Simulation summary

Ca$_{4}$Zn$_{2}$Al (R$\bar{3}$m), Ge at the Al position, sublattice concentration 1/4; r2SCAN; energy of substitution: -0.88 eV
IrCo$_{4}$Ag$_{3}$ (11$\bar{2}$0) surface (P3m1), slab thickness = 4.0 Å; r²SCAN+rVV10 (remark: doubtful: it includes the strain energy of another functional's geometry); surface energy σ: 2.01 J m-2
MgAl2Se4 (R-3m), sheet, 1 layer; LDA; conduction-band effective mass: 0.17 mₑ
Ir$_{3}$CoSi$_{2}$ (110) surface (Pmc2$_{1}$), slab thickness = 10.4 Å; HSEsol (remark: doubtful: the run may have ended in a false, metastable or unconverged electronic or spin state); spin polarization near the Fermi level: 17.28 %